## LaF3(0001), ligand transfer F* + AlH(CH3)2 → H* + AlF(CH3)2, which hands H to a top La atom (originally bonded to 9 F), 1.33 nm² supercell
RPBE//r2SCAN+rVV10 results
remark: not checked against measurements; a ligand lies under the surface in that form
E_rxn for the most stable form of the surface found, isolated reactants to isolated products: 0.03 eV

## non-crystalline SiO2 with 4.1 surface OH per nm², reaction O-H* + O-NbCl4* → (O)2NbCl3* + HCl (later ligand exchange; following O-H* + NbCl5 → O-NbCl4* + HCl; the grafted Nb is bonded to one O and one OH of the surface), 1.45 nm² supercell
rev-vdW-DF2//r2SCAN+rVV10 results
remark: not checked against measurements; one patch of a glass that a learned potential made
reaction energy with products at infinite separation: 0.74 eV
reaction energy to separated products at the most favorable site found: 0.61 eV
E_rxn, adsorbed final state, no desorption: 0.40 eV
desorption energy E_des (gaseous product): 0.34 eV

## surface step Al(CH3)2Cl* + Ti(CH3)Cl3* → Al(CH3)2Cl2* + Ti(CH3)Cl2* on the aluminum-terminated (110) face of Al3Ti
optB88-vdW//rev-vdW-DF2 results
remark: this method puts whole depositions too far uphill; an adsorbate has partly split
reaction energy with each species adsorbed separately: 0.14 eV

## splitting of CH3CH(CH3)NCHCHNC(CH2)CH3* into CH3CH(CH3)NCH* and CH3C(CH2)NCH* on the (010) face of NiSi terminated by nickel and silicon (b the shortest axis, c the longest)
optB88-vdW//rev-vdW-DF2 results
remark: not checked against measurements
reaction energy with each species adsorbed separately: -0.06 eV

## MgF2(110), ligand transfer F* + AlCl2(CH3) → Cl* + AlFCl(CH3), which hands Cl to a top Mg atom (originally bonded to 5 F), 1.58 nm² supercell
r2SCAN+rVV10 results
remark: not checked against measurements; the ligand ends on another atom
ΔE (separated reactants → separated products): 0.11 eV

## loss of one H atom from adsorbed CH3CH2OH to the Mo(110) surface, leaving CH2CH2OH* and H*, at a PF3 precoverage of 3.6 per nm², supercell area of 1.12 nm²
RPBE//rev-vdW-DF2 results
remark: not checked against measurements
reaction energy with each species adsorbed separately: -0.15 eV

## the reaction Hf(N(CH3)2)4(NH3)* → Hf(HN(CH3)2)(N(CH3)2)3(NH2)* on Hf/N-terminated HfN(100)
rev-vdW-DF2 results
remark: this method puts whole depositions too far uphill
reaction energy with each species adsorbed separately: -1.07 eV

## unpassivated GaAs(110) surface, etch step (*As)(*Br)GaBr2 → the surface without it + GaBr3(g) (GaBr3 leaving; once the site has reacted with 3 Br2), cell area 1.35 nm²
HSE06-D3(BJ)//r2SCAN+rVV10 results
remark: not checked against measurements
energy of reaction to form the isolated products: 1.36 eV

## La2Si2O7 (amorphous), reaction La-O + H2 → La-H + H-O of one molecule with one La-O bond, single representative site, r(La–O) = 2.53 Å, 8 O on the attacked La, 4 La on the leaving O, angles to the bond 93°/103°/111°
rev-vdW-DF2 on r2SCAN+rVV10 geometries results
remark: the same calculation in r2SCAN+rVV10 missed its lab check on reaction energies; a learned potential made the glass; other bonds change too; the search is unsure in glasses with a metal; counted from a lower form of the glass
reaction energy ΔE referenced to the isolated molecule and the bare glass, negative if favorable: 1.87 eV

## Al(CH3CH(CH2)CH3)3* + NiCl2* → Al(CH3CH(CH2)CH3)3Cl* + NiCl* on the Al-terminated Ni2Al3(10-11) surface
RPBE//rev-vdW-DF2 results
remark: this method puts whole depositions too far uphill
reaction energy with each species adsorbed separately: -0.35 eV

## decomposition of adsorbed SiH3Cl to adsorbed SiH3 and adsorbed Cl on silicon-terminated NbSi2(10-12) with 13.7 preadsorbed silicon atoms per square nanometer, supercell area of 1.53 nm²
optB88-vdW//rev-vdW-DF2 results
remark: not checked against measurements; the surface itself rearranges; the layer has a lower arrangement that the search missed
reaction energy with each species adsorbed separately: -1.04 eV

## hydrogen-terminated germanium (111) with one Ge-H bond per top-layer atom, etch step (*Ge)GeCl3 → *GeCl + GeCl2(g) (GeCl2 leaving; once the site has reacted with 2 HCl), cell area 1.25 nm²
rev-vdW-DF2//r2SCAN+rVV10 results
remark: r2SCAN+rVV10 missed its lab check on desorption; may include the relief of strain in an etched pit
energy of reaction to form the isolated products: 0.78 eV

## amorphous Si2N2O with 1.7 × 10¹⁴ NH2/cm², 3.4 × 10¹⁴ OH/cm² and 3.4 × 10¹⁴ NH/cm², etch step (*O)Si(OH)3 + H2O(g) → *OH + Si(OH)4(g) (H2O breaking the last Si-O back bond, with a neighbouring group of the surface as the proton's relay; once the site has reacted with 2 H2O), at the Si atom initially coordinated to four O atoms at 1.62, 1.62, 1.63 and 1.63 Å, breaking the 1.62 Å bond, 1.18 nm² supercell
rev-vdW-DF2//r2SCAN+rVV10 results
remark: not checked against measurements; its edge-sharing tetrahedra may be unusually reactive; one patch of a glass that a learned potential made; one site of one small amorphous model; the surface is metastable, as it has a lower form
ΔE_rxn with reactants and products at infinite separation: 0.96 eV
reaction energy before product desorption (relative to isolated reactants): -0.16 eV
desorption energy E_des of the volatile product: 1.12 eV

## the reaction CH3OH* → CH3* + OH* on Ru(0001) precovered with 2.9 CH2CHCH2 per nm², 1.02 nm² cell
optB88-vdW//rev-vdW-DF2 results
remark: not checked against measurements
reaction energy with each species adsorbed separately: -0.71 eV

## otherwise hydrogen-terminated diamond (110), reaction BH2* → BH* + H* (decomposition of an adsorbed fragment; the group's H moves to a surface C atom that is bonded to its site) at two bonded surface atoms (C-BH2 and bare C), cell area 1.07 nm²
RPBE//r2SCAN+rVV10 results
remark: not checked against measurements; other bonds change too; the surface rearranged as it relaxed
ΔE: 0.26 eV

## As2Se3 (amorphous), reaction Se-Se + H2 → Se-H + H-Se of one molecule with one Se-Se bond, mean value for 3 representative bonds
r2SCAN on r2SCAN+rVV10 geometries results
remark: the same calculation in r2SCAN+rVV10 missed its lab check on reaction energies; a learned potential made the glass; many such bonds gave no path
reaction energy ΔE referenced to the isolated molecule and the bare glass, negative if favorable: 0.22 eV

## amorphous In2O3, reaction In-O + H2 → In-H + H-O of one molecule with one In-O bond, at one 2.05 Å bond picked for a low product, with the attacked In bonded to 5 O, and the leaving O to 3 In at angles of 100° and 141° to the bond
r2SCAN+rVV10 results
remark: this method missed its lab check on reaction energies; a learned potential made the glass; other bonds change too; the search is unsure in glasses with a metal; reducing the cations instead may be far more favourable; the attacked bond doesn't fully break
reaction energy ΔE referenced to the isolated molecule and the bare glass, negative if favorable: -0.44 eV

## cyclo[CH(SiCl3)CHCHCHCH](ads) → cyclo[CH(SiCl2)CHCHCHCH](ads) + Cl(ads) on Si-terminated ZrSi2(021), axes ordered c < a < b
rev-vdW-DF2 results
remark: not checked against measurements
reaction energy with each species adsorbed separately: -0.77 eV

## SiCl2CH3* → CH3* + SiCl2* on the Si-terminated HfSi(210) surface (b < c < a)
rev-vdW-DF2 results
remark: not checked against measurements
reaction energy with each species adsorbed separately: 0.83 eV

## clean Ta(110), reaction SiH2Cl* → SiH2* + Cl* (further dissociation; following SiH2Cl2 → SiH2Cl* + Cl*; the grafted Si is bonded to three Ta of the surface), 1.23 nm² supercell
rev-vdW-DF2//r2SCAN+rVV10 results
remark: not checked against measurements; its electronic state is in doubt
reaction energy ΔE: -1.18 eV

## the reaction CH3OH* → CH2OH* + H* on Rh(211) precovered with 1.7 hfac per nm², 1.78 nm² cell, hfac: hexafluoroacetylacetonate
r2SCAN+rVV10//rev-vdW-DF2 results
remark: not checked against measurements; the layer has a lower arrangement that the search missed; the search may have missed a lower arrangement of the layer; the slab's lower magnetic state isn't used
reaction energy with each species adsorbed separately: -0.12 eV

## decomposition step of surface-bound cyclic CH2CH2CH2CH2CH2CH2CH2CH to cyclic CH2CH2CH2CH2CH2CH2CHCH plus adsorbed H on Ir(100)
RPBE//rev-vdW-DF2 results
remark: not checked against measurements
reaction energy with each species adsorbed separately: -0.53 eV

## Ta2O5 (amorphous), reaction Ta-O + HBr → Ta-Br + H-O of one molecule with one Ta-O bond, mean value for 3 representative bonds
rev-vdW-DF2 on r2SCAN+rVV10 geometries results
remark: the same calculation in r2SCAN+rVV10 missed its lab check on reaction energies; a learned potential made the glass; the search is unsure in glasses with a metal; many such bonds gave no path; at some sites the attacked bond doesn't fully break; at some sites the search may have missed a lower form; at some sites it includes a lasting rearrangement of the glass
reaction energy ΔE referenced to the isolated molecule and the bare glass, negative if favorable: 1.73 eV

## reaction cyclo[CCHCHCHCH]* → CHCHCHCCH* on Co/Si-terminated CoSi2(110)
r2SCAN+rVV10//rev-vdW-DF2 results
remark: not checked against measurements
reaction energy with each species adsorbed separately: -0.64 eV

## cleavage of adsorbed cyclo[CH(SiCl)CHCHCHCH] into adsorbed cyclopentadienyl and adsorbed SiCl on the mixed Si/Ti-terminated Ti5Si3(0001) surface
rev-vdW-DF2 results
remark: not checked against measurements; the program warned about an electronic state
reaction energy with each species adsorbed separately: -0.98 eV

## HfF4(100), ligand transfer F* + HCOOH → HCOO* + HF, which hands HCOO to a top Hf atom (originally bonded to 6 F), 1.52 nm² supercell
ωB97M-V//r2SCAN+rVV10 results
remark: not checked against measurements; the product has a lower form
ΔE (separated reactants → separated products): -0.03 eV
desorption energy of the product molecule: 1.12 eV

## surface reaction CH3CHCHC_ads → CH2CHCHC_ads + H_ads on RuAl(110), Al/Ru termination
rev-vdW-DF2 results
remark: not checked against measurements
reaction energy with each species adsorbed separately: -0.11 eV

## otherwise clean Si(001)-2×1 with an in-plane strain of +3.0%, reaction SiH3* → SiH2* + H* (decomposition of an adsorbed fragment; the group's H moves to a surface Si atom that is two bonds from its site) at the two atoms of one dimer (Si-SiH3 and Si-H), 2.51 nm² supercell
rev-vdW-DF2//r2SCAN+rVV10 results
remark: not checked against measurements; a bare dimer is flat rather than buckled in some state; on this stretched face a flat dimer may be lower
reaction energy to the product, at the best site found: -0.68 eV

## GaN(0001) at θ(F) = 0.75 ML with respect to top-layer Ga, ligand transfer F* + Hacac → acac* + HF, which hands acac to a top Ga atom (originally bonded to 3 N and 3 F), 1.40 nm² supercell
RPBE//r2SCAN+rVV10 results
remark: not checked against measurements; other bonds change too; the polar slab has an unscreened field
ΔE (separated reactants → separated products): -0.52 eV
ΔE from separated reactants to adsorbed products, prior to desorption: -1.15 eV
desorption energy of the product molecule: 0.63 eV

## otherwise clean Si(001)-2×1, with its top layer of Ge, reaction SiH2CH3* → SiH(CH3)* + H* (decomposition of an adsorbed fragment; the group's H moves to a surface Ge atom that is three or more bonds from its site, and its Si atom bonds to a surface Ge atom that is two bonds from its site) at the two atoms of one dimer (Ge-SiH2CH3 and Ge-H), 2.36 nm² cell
HSE06-D3(BJ)//r2SCAN+rVV10 results
remark: not checked against measurements; a state with two lone dangling bonds may have a lower, spin-polarized form; the reference surface relaxed to a lower form
reaction energy ΔE: 0.22 eV

## CuCl(110), ligand transfer Cl* + CH3COOH → CH3COO* + HCl, which hands CH3COO to a top Cu atom (originally bonded to 3 Cl), 1.60 nm² cell
RPBE//r2SCAN+rVV10 results
remark: not checked against measurements; the ligand ends on another atom; the product has a lower form; the whole slab distorted, so it may not be the real surface
ΔE (separated reactants → separated products): 0.98 eV

## Ta3N5 (amorphous), reaction Ta-N + HBr → Ta-Br + H-N of one molecule with one Ta-N bond, mean value for 3 representative bonds
r2SCAN on r2SCAN+rVV10 geometries results
remark: the same calculation in r2SCAN+rVV10 missed its lab check on reaction energies; a learned potential made the glass; the search is unsure in glasses with a metal; many such bonds gave no path; at some sites the attacked bond doesn't fully break; the energy may include a settling of the glass; at some sites the energy may include a settling of the glass
reaction energy ΔE referenced to the isolated molecule and the bare glass, negative if favorable: 2.71 eV